Calculated properties

Compound, Space group, Functional, Result
CuHSe, P-1, HSE06+D3(BJ), calculated band gap E_g 0.00 eV
GaSeH, P1, rev-vdW-DF2, average volume per atom 21.7 Å³/atom